Formula, Symmetry, System, Method, Remark, Result
antiparallel bilayer of WSe2 with its upper layer shifted 7/12 of the cell's long diagonal from AbA AcA stacking, -, "sites lettered from the bottom, anions in capitals, AbA BaB is at 1/3", r2SCAN+rVV10, not checked against measurements, energy relative to AbA BaB stacking 25.87 meV per unit cell; interlayer spacing between the facing atomic planes 3.411 Å
Mn substituting for Ni at the Σ3 (111)[1-10] symmetric tilt grain boundary in CsCl-type NiAl, -, 7.04 solute atoms per nm², LDA + Landauer transport, the same calculation in r2SCAN missed its lab check on pure metals' clean boundaries; what a magnetic solute adds depends strongly on the functional; may not be converged, specific resistance added to the clean boundary's 0.428 fΩ m²; specific resistance 1.11 fΩ m²; mean electron reflection probability 54.5 %; Landauer conductance per area 0.4935 ×10¹⁵ S/m²
pristine W(110), -, "reaction Hthd → C11H19O2* + H* (in which further bonds part too; Hthd = 2,2,6,6-tetramethyl-3,5-heptanedione (enol)), simulation cell cross-section 1.48 nm²", optB88-vdW//r2SCAN+rVV10, not checked against measurements; other bonds change too, reaction energy (from the separated reactants to the adsorbed products) -3.09 eV
single Cu adatom at an A-type step on Cu(111) with Ge in every other edge site, -, -, transition-state theory on RPBE with r2SCAN+rVV10's prefactor, "the same calculation in r2SCAN+rVV10 missed its lab check on barriers; the added element's arrangement is assumed; the prefactor is assumed, and may be tenfold off", rate per path of descending the step by exchange (25 °C) 9.1e+09 s⁻¹; rate per path of descending the step by exchange (100 °C) 2.7e+10 s⁻¹; rate per path of descending the step by exchange (250 °C) 9.3e+10 s⁻¹
bcc Mo Σ5 (310)[001] symmetrical tilt grain boundary containing Cl, -, "substituted for Mo, areal solute concentration 3.19 atoms/nm²", LAK + Landauer transport, the same calculation in r2SCAN missed its lab check on pure metals' clean boundaries; may not be converged, specific resistance added to the clean boundary's 0.242 fΩ m²; specific resistance 0.945 fΩ m²; mean electron reflection probability 52.8 %; Landauer conductance per area 0.5588 ×10¹⁵ S/m²
α-cristobalite SiO₂(101) surface with 4.9 single silanol groups per nm², -, "surface Si atom (bonded to 3 O, and to C of the adsorbate; 1.7 Å below the adsorbate-free surface's top heavy atom) beside reacted C2F4 (turned into C2HF4O (with OH from the slab, on Si)), surface coverage 0.61 nm⁻²", HSE06 ΔSCF on r2SCAN+rVV10 geometries, "its lab check passed, but had no case like this; other products may be lower", "core-level Si 2p3/2 binding energy (from the vacuum level of the adsorbate-free surface, calibrated to one measured line) 108.52 eV; core-level Si 2p3/2 binding-energy shift (relative to the substrate's own line) -0.17 eV"
amorphous indium gallium oxide (In:Ga = 3:1 in atomic ratio) with interstitial oxygen, -, "site whose q = 0 relaxed structure is a peroxide, In–O distances 2.12 and 2.24 Å to one O and 2.20 and 2.28 Å to its partner, n-type limit with EF at the CBM, ½O₂ reservoir", r2SCAN, "a learned potential made the glass; not checked against measurements, and a related check on crystals missed; a single hole may be bound too weakly; one site in one model", formation energy (charge -1) 0.69 eV
Mo₂N, No. 141, "Au diffusion via vacancies, Mo sublattice, paired with V_Mo, rich limits at the elemental references or the onset of spontaneous vacancy formation, other compounds not considered", PBEsol on r2SCAN geometries, "the same calculation in r2SCAN missed its lab check; the host's order may not be its lowest; the perfect host can distort, which makes this less sure; may not be converged with the cell's size; diffusion in real samples may be far faster", activation energy of diffusion with equilibrium vacancies (Mo-rich) 2.84 eV; activation energy of diffusion with equilibrium vacancies (N-rich) 2.55 eV
amorphous Ta2O5 with 4.7 OH per nm², -, "reaction [C2H3O2]* + MoO2Cl2 → Cl* + [C2H3O2]MoO2Cl* at a full inhibitor layer of acetic acid (bound by AcOH + OH* → C2H3O2* + H2O; 3.9 per nm²), less one molecule per cell,, 1.27 nm² cell", r2SCAN+rVV10, not checked against measurements; one patch of a glass that a learned potential made; the slab has a lower form, transition-state energy (relative to the separated reactants) -1.09 eV; activation barrier (from the adsorbed state) 0.74 eV
the fifth transition state in the aqueous cleavage of the Si-N bond of Si(NH2)3-NHSi(OH)3 (a cluster model of silicon nitride) by OH⁻, -, "3 further explicit waters, etchant at 1 mol/L, associative path; at this point: Si-N breaks", ωB97M-V/SMD//B3LYP-D4, -, Si-N Wiberg bond order (bond to the leaving group) 0.17; intrinsic atomic orbital charge on the central Si 1.72 e; intrinsic atomic orbital charge on the leaving N -1.01 e
aqueous-phase Si–Br bond cleavage by H2O in a Si(SiH₃)₃–Br cluster representing silicon after halogen etching, -, "microsolvated by 3 additional waters, in pure water, associative channel", ωB97M-V/SMD//B3LYP-D4, this method missed its lab check, electronic energy of the reactant complex relative to the separated reactants -28.5 kJ/mol; electronic energy of the intermediate relative to the separated reactants (adduct) -44.8 kJ/mol; electronic energy of the second transition state relative to the separated reactants (Si-Br breaks and H transfer) -34.1 kJ/mol; electronic energy of the product complex relative to the separated reactants -47.9 kJ/mol
"amorphous mixed oxide of indium, gallium and zinc in the atomic proportions 2:2:1", -, "O atom (bonded to 2 In and 1 Ga; 3.20 Å from the defect) at interstitial H (charge -1; as H on metal; nearest metals Ga at 1.6 Å, In at 2.5 Å, Zn at 3.3 Å, Zn at 3.3 Å and In at 3.3 Å)", HSE06 on r2SCAN geometries, such values missed their lab check; a learned potential made the glass; usually not the lowest form at this charge, quadrupole coupling C_Q of ¹⁷O 6.33 MHz